Within LAK, Zr₂VW₃Si₃ (Amm2, no. 38) (remark: doubtful: it includes the strain energy of another functional's geometry) is found to have an energy of mixing from ZrWSi and VWSi in the P-62m structure of 34.75 meV/atom.